{"formula": "a free-standing (112) film of 8 cation layers cut from tetragonal (P42/nmc) ZrO2", "case": "indexed on a 3.6 × 3.6 × 5.2 Å cell, at -1.5% biaxial strain, bare", "xc": "PBEsol on r2SCAN+rVV10 geometries", "remark": "not checked against measurements", "surface energy (mean of both faces, relative to the equally strained crystal) [J/m2]": 1.56, "energy relative to the bulk monoclinic (P21/c) phase without strain [meV per cation]": 523.3, "energy of the equally strained crystal that it was cut from relative to the bulk monoclinic (P21/c) phase without strain [meV per cation]": 87.6, "magnitude of the difference between its faces' vacuum levels [eV]": 0.00}